Simulation summary

Within r²SCAN shifted to the HSE06 gap, trigonal MgZnMo2N4 (P-3m1) is found to have a n(E ⊥ c) at 589 nm of 3.97 and a refractive index for 589 nm light polarised parallel to the c-axis of 3.07.